formula & symmetry & case & functional & remark & d$_{min}$(W–F), q = +5 [Å] & d$_{min}$(W–F), q = +4 [Å] & d$_{min}$(W–F), q = +3 [Å] & d$_{min}$(W–F), q = +2 [Å] & d$_{min}$(W–F), q = +1 [Å] & d$_{min}$(W–F), q = 0 [Å] \\
\hline
alpha-AlF3 & R-3c & interstitial W & hybrid DFT (HSE06) & this charge state isn't settled & 1.93 & 1.97 & 2.05 & 2.03 & 2.10 & 2.01 \\